First-principles data

1. K2TaNbO6 (C2), nitrogen-for-oxygen substitution (NO) (site 1 of 5), sublattice concentration 1/18: WC (remark: doubtful: it includes the strain energy of another functional's geometry) ΔE_sub 4.86 eV
2. AlN (F-43m), C substituting for N, 1 in 27: SevenNet-0+D3(BJ) (machine-learned potential) ΔE_sub 4.03 eV
3. GaAlN2 (P3m1), boron-for-gallium substitution (BGa), sublattice concentration 1/9: DFT (LDA) (remark: doubtful: it includes the strain energy of another functional's geometry) ΔE_sub -0.03 eV
4. HfTa4C5 (R-3m), titanium-for-hafnium substitution (TiHf), sublattice concentration 1/4: PET-OMAD-S (machine-learned potential) ΔE_sub 0.22 eV
5. ZnSiO3 (C2/m), chlorine-for-oxygen substitution (ClO) (next to 2 Si and 1 Zn), sublattice concentration 1/18: DFT-PBEsol (remark: doubtful: it includes the strain energy of another functional's geometry) ΔE_sub 4.64 eV
6. Co2FeSi (Fm-3m), manganese-for-iron substitution (MnFe), sublattice concentration 1/8: DFT-PBEsol ΔE_sub -0.36 eV
7. GaAl2N3 (P3m1), cadmium-for-gallium substitution (CdGa) (site 2 of 2), sublattice concentration 1/8: PET-OMAD-S+D3(BJ) (machine-learned potential) ΔE_sub 3.80 eV
8. LiNO3 (R-3c), cobalt-for-lithium substitution (CoLi), sublattice concentration 1/8: LAK (remark: doubtful: it includes the strain energy of another functional's geometry) ΔE_sub 3.02 eV
9. HfTaC2 (P4/mmm), fluorine-for-carbon substitution (FC) (next to 2 Hf and 4 Ta), sublattice concentration 1/16: DFT-r2SCAN (remark: doubtful) ΔE_sub -1.95 eV
10. Hf2GaSb3 (P-4m2), lead-for-gallium substitution (PbGa), sublattice concentration 1/4: DFT-r2SCAN ΔE_sub 1.24 eV
11. Ir3Te4Se4 (P-1), sulfur-for-selenium substitution (SSe) (3-fold site), sublattice concentration 1/12: DFT-PBE (remark: doubtful: it includes the strain energy of another functional's geometry) ΔE_sub 0.07 eV
12. Cd2Al5 (I4/mmm), Ga substituting for Cd, 1 in 10: PET-OMat-S (machine-learned potential) ΔE_sub -0.12 eV
13. CaF2-type NiSi2, platinum-for-nickel substitution (PtNi), sublattice concentration 1/8: DFT-PBE (remark: doubtful: it includes the strain energy of another functional's geometry) ΔE_sub 0.15 eV
14. ScTaB4 (Pmmm), zirconium-for-scandium substitution (ZrSc), sublattice concentration 1/4: MACE-MPA-0 (machine-learned potential) ΔE_sub -0.04 eV
15. HfSiN2O (P21), indium-for-silicon substitution (InSi), sublattice concentration 1/6: DFT-PBE ΔE_sub 5.45 eV
16. RbKTiCl6 (F-43m), antimony-for-titanium substitution (SbTi), sublattice concentration 1/4: DFT-PBEsol ΔE_sub 4.40 eV
17. KNa2BN2 (I4/mmm), zinc-for-sodium substitution (ZnNa), sublattice concentration 1/10: DFT-PBEsol ΔE_sub 1.50 eV
18. SnGe4SeTe4 (Cm), P substituting for Te (site 4 of 4), 1 in 12: rVV10 ΔE_sub 0.76 eV
19. Mo2SeTe3 (P3m1), arsenic-for-tellurium substitution (AsTe) (site 3 of 3), sublattice concentration 1/12: PET-OMat-S (machine-learned potential) (remark: doubtful: it includes the strain energy of another functional's geometry) ΔE_sub 0.50 eV
20. α-Si3N4 (P31c), sulfur-for-nitrogen substitution (SN) (site 3 of 4), sublattice concentration 1/16: DFT-PBEsol (remark: doubtful: it includes the strain energy of another functional's geometry) ΔE_sub 4.84 eV
21. MoPt2Si3 (Pmc21), aluminum-for-silicon substitution (AlSi) (next to 1 Mo, 5 Pt and 2 Si), sublattice concentration 1/12: DFT-PBEsol ΔE_sub -0.19 eV
22. CdI2-type HfS2, titanium-for-hafnium substitution (TiHf), sublattice concentration 1/9: PBE+D3(BJ) ΔE_sub 1.01 eV
23. MgCd2ZnS2O2 (Amm2), nitrogen-for-sulfur substitution (NS) (next to 2 Zn), sublattice concentration 1/8: DFT (LDA) (remark: doubtful: it includes the strain energy of another functional's geometry) ΔE_sub 3.33 eV
24. Al4P3Sb (R3m), Fe substituting for Al (site 4 of 4), 1 in 16: optB88-vdW (remark: doubtful: it includes the strain energy of another functional's geometry) ΔE_sub 2.25 eV
25. InAlSb2 (P-4m2), gallium-for-aluminum substitution (GaAl), -2.25% (001) epitaxial strain, dopant fraction 1/8: DFT-PBEsol ΔE_sub 0.02 eV
26. HfSSe (P-6m2), tellurium-for-selenium substitution (TeSe), sublattice concentration 1/8: PW91 (remark: doubtful: it includes the strain energy of another functional's geometry) ΔE_sub 0.80 eV
27. Sb3TeSe2 (P-3m1), phosphorus-for-tellurium substitution (PTe), sublattice concentration 1/8: PBE+D3(BJ) ΔE_sub 0.87 eV
28. In2GaPAs2 (Imm2), cadmium-for-indium substitution (CdIn) (next to 4 As), sublattice concentration 1/10: MACE-MPA-0 (machine-learned potential) ΔE_sub 0.28 eV
29. Hg3STe2 (P3m1), Ga substituting for Hg (next to 4 Te), 1 in 12: PET-OMat-S (machine-learned potential) ΔE_sub -0.46 eV
30. Mg2GeSiN4 (Pc), oxygen-for-nitrogen substitution (ON) (site 1 of 4), sublattice concentration 1/16: PBE+D3 (remark: doubtful: it includes the strain energy of another functional's geometry) ΔE_sub -0.61 eV
31. La2Si2O7 (P21/m), nitrogen-for-oxygen substitution (NO) (site 4 of 5), sublattice concentration 1/28: DFT-r2SCAN ΔE_sub 5.52 eV
32. InGaZnO4 (R3m), tin-for-gallium substitution (SnGa), sublattice concentration 1/4: RPBE (remark: doubtful: it includes the strain energy of another functional's geometry) ΔE_sub 1.59 eV